First-principles data

Task: estimate the DFT-HSE06 result for HfTaCN (Pmma, no. 51) (using the HfZrCN cell parameters).
Answer: calculated electronic band gap 0.00 eV

Q: What does DFT-HSE06 give for GaB2P3 (P3m1, no. 156)?
A: The calculated electronic band gap is 0.77 eV.

Task: estimate the B3PW91 result for Ba3Hf2O7 (I4/mmm, no. 139) ((100) plane strained biaxially by -0.75%).
Answer: calculated electronic band gap 5.43 eV

Q: What does DFT-HSE06 give for orthorhombic CaGeO3 perovskite (-2.25% biaxial strain in (100), no Poisson relaxation)?
A: The calculated electronic band gap is 4.52 eV.

Task: estimate the DFT-r2SCAN result for NbAu4 (I4/m) (-2.4% uniaxial strain along [001], other dimensions held).
Answer: calculated electronic band gap 0.00 eV

Task: estimate the HSE06+D3(BJ) result for SiS2 (P4_2/nmc, no. 137).
Answer: calculated electronic band gap 2.51 eV

Task: estimate the DFT-HSE06 result for Ba2STe (R3m, no. 160).
Answer: calculated electronic band gap 2.46 eV

Q: What does HISS give for In2Al3AsSb4 (R3m, no. 160)?
A: The calculated electronic band gap is 0.74 eV.

Task: estimate the DFT-HSE06 result for InGa (P-6m2).
Answer: calculated electronic band gap 0.00 eV

Q: What does DFT-HSE06 give for Mg5Se2Te3 (R3m, no. 160)?
A: The calculated electronic band gap is 2.63 eV.

Task: estimate the mBJ result for BeTlAlSe4 (I-4, no. 82).
Answer: calculated electronic band gap 1.49 eV

Task: estimate the DFT-HSE06 result for delta-Pd2Al3 (1.5 GPa).
Answer: calculated electronic band gap 0.00 eV

Q: What does WC give for stannite Cu2HgSiTe4 (I-42m)?
A: The calculated electronic band gap is 0.00 eV.

Q: What does DFT-HSE06 give for LuAlCO (P6_3mc, no. 186)?
A: The calculated electronic band gap is 2.30 eV.

Task: estimate the DFT-HSE06 result for In2SnBi2 (C2/m, no. 12) ((100) plane strained biaxially by -1%).
Answer: calculated electronic band gap 0.00 eV

Q: What does DFT (LDA) give for K3HCl2 (P-3m1, no. 164) (uniaxial strain ∥ [11-20]: +0.75%)?
A: The calculated electronic band gap is 3.20 eV.

Task: estimate the DFT-HSE06 result for BaLaSc2O6 (Fm-3m, no. 225).
Answer: calculated electronic band gap 0.00 eV

Task: estimate the DFT (LDA) result for InSb (2 GPa).
Answer: calculated electronic band gap 0.00 eV
When InSb (sphalerite, F-43m) at ambient pressure is measured, the band gap is 0.17 eV (300 K, direct).

Q: What does N12 give for Hg4MgSeTe4 (R3m, no. 160)?
A: The calculated electronic band gap is 0.00 eV.

Task: estimate the DFT-HSE06 result for Ir5Pt (P4/mmm, no. 123).
Answer: calculated electronic band gap 0.00 eV

Task: estimate the DFT (LDA) result for Pb2Ge3C (Imm2, no. 44).
Answer: calculated electronic band gap 0.00 eV

Task: estimate the AM05 result for LaTaO4 (Cmc21) (+2% uniaxial strain along [010], other dimensions held).
Answer: calculated electronic band gap 3.40 eV

Q: What does DFT-HSE06 give for Mg2GaAl2 (P2/m, no. 10)?
A: The calculated electronic band gap is 0.00 eV.

Task: estimate the DFT-HSE06 result for CdZr3N (Pmmm) (on the lattice of MgZr3N).
Answer: calculated electronic band gap 0.00 eV